Simulation summary

At the r²SCAN level, Ca2Rh3Ge [R-3m] shows a n(Rh 4d) per atom summed over filled states of 8.6, a normalized first moment of the occupied Rh 4d projected density of states about EF of -2.16 eV, a n(Ge 4s) per atom summed over filled states of 1.5, a normalized first moment of the occupied Ge 4s projected density of states about EF of -9.32 eV, a n(Ge 4p) per atom summed over filled states of 3.1 and a normalized first moment of the occupied Ge 4p projected density of states about EF of -3.51 eV.
At the r²SCAN level, Rb2Pb2Si2O7 [P-3m1] shows a n(Si 3p) per atom summed over filled states of 0.9, a silicon 3p band centre (filled states only, valence band top at zero) of -3.75 eV, a n(O 2p) per atom summed over filled states of 5.1 and an oxygen 2p band centre (filled states only, valence band top at zero) of -2.07 eV.
At the r2SCAN+rVV10 level, triclinic C30H24CoN4O14 [P-1, no. 2] shows a n(C 2p) per atom summed over filled states of 2.5, a carbon 2p band centre (filled states only, valence band top at zero) of -6.38 eV, a n(O 2p) per atom summed over filled states of 4.6 and an oxygen 2p band centre (filled states only, valence band top at zero) of -4.83 eV.
At the r²SCAN level, tetragonal Pt9Ni2Cr [P4/mmm, no. 123] shows a n(Cr 3d) per atom summed over filled states of 4.9, a normalized first moment of the occupied Cr 3d projected density of states about EF of -2.24 eV, a n(Ni 3d) per atom summed over filled states of 8.7, a normalized first moment of the occupied Ni 3d projected density of states about EF of -2.00 eV, a n(Pt 5d) per atom summed over filled states of 8.9 and a normalized first moment of the occupied Pt 5d projected density of states about EF of -3.67 eV.
At the r2SCAN+rVV10 level, C5H4BrNO [Pna21] shows a n(C 2p) per atom summed over filled states of 2.7, a carbon 2p band centre (filled states only, valence band top at zero) of -5.06 eV, a n(H 1s) per atom summed over filled states of 0.6, a hydrogen 1s band centre (filled states only, valence band top at zero) of -6.23 eV, a n(O 2p) per atom summed over filled states of 4.7 and an oxygen 2p band centre (filled states only, valence band top at zero) of -4.51 eV.
At the r²SCAN level, tetragonal FeMoNb2 [P4/mmm, no. 123] shows a n(Nb 4d) per atom summed over filled states of 4.2, a normalized first moment of the occupied Nb 4d projected density of states about EF of -2.34 eV, a n(Mo 4d) per atom summed over filled states of 5.3, a normalized first moment of the occupied Mo 4d projected density of states about EF of -2.22 eV, a n(Fe 3d) per atom summed over filled states of 6.7 and a normalized first moment of the occupied Fe 3d projected density of states about EF of -2.29 eV.
According to r2SCAN+U+rVV10, AcMn2I8 [C2/m] has a n(Mn 3d) per atom summed over filled states of 5.3, a manganese 3d band centre (filled states only, valence band top at zero) of -3.64 eV, a n(Ac 6d) per atom summed over filled states of 1.8, a n(Ac 5f) per atom summed over filled states of 0.5, an actinium 5f band centre (filled states only, valence band top at zero) of -2.17 eV and a n(I 5p) per atom summed over filled states of 5.3.
At the r2SCAN+rVV10 level, C4H12N6O3 [P-1] shows a n(N 2p) per atom summed over filled states of 3.5 and a nitrogen 2p band centre (filled states only, valence band top at zero) of -5.01 eV.
At the r²SCAN level, tetragonal PtVHf2 [P4/mmm, no. 123] shows a n(Hf 5d) per atom summed over filled states of 3.1, a normalized first moment of the occupied Hf 5d projected density of states about EF of -2.48 eV, a n(V 3d) per atom summed over filled states of 3.9, a normalized first moment of the occupied V 3d projected density of states about EF of -1.54 eV, a n(Pt 5d) per atom summed over filled states of 8.9 and a normalized first moment of the occupied Pt 5d projected density of states about EF of -4.29 eV.
According to r²SCAN, orthorhombic SnAgZr [Pnma, no. 62] has a n(Sn 5p) per atom summed over filled states of 3.2 and a normalized first moment of the occupied Sn 5p projected density of states about EF of -3.23 eV.
At the r²SCAN level, RaMg2RuH8 [P42/mmc] shows a n(Ru 4d) per atom summed over filled states of 7.8, a ruthenium 4d band centre (filled states only, valence band top at zero) of -1.14 eV, a n(H 1s) per atom summed over filled states of 1.4 and a hydrogen 1s band centre (filled states only, valence band top at zero) of -2.88 eV.
According to r²SCAN, orthorhombic GaMg4Si3 [Pmm2, no. 25] has a n(Ga 4s) per atom summed over filled states of 1.4, a normalized first moment of the occupied Ga 4s projected density of states about EF of -7.00 eV, a n(Ga 4p) per atom summed over filled states of 3.1, a normalized first moment of the occupied Ga 4p projected density of states about EF of -3.50 eV, a n(Si 3p) per atom summed over filled states of 3.7 and a normalized first moment of the occupied Si 3p projected density of states about EF of -3.72 eV.